DFT results

Calculations on the solute Ag on the (111) surface of Ni (Fm-3m) (unreconstructed, with the A step (close-packed, with a square microfacet), on the vicinal (557) surface with terraces 12.0 Å wide, one Ag per 7.3 Å of step, with Ag in place of a top-layer Ni atom at the step's foot) with RPBE on rescaled PBEsol geometries yield a magnetic moment on the Ag atom of 0.0 Bohr magnetons.